First-principles data

BaSrZr2O6 in P4/mmm, at 12 GPa by GW (G0W0 from PBE) => computed band gap 4.88 eV
Tl2Al2SO3 in R-3m by PBE0@PBE => computed band gap 3.18 eV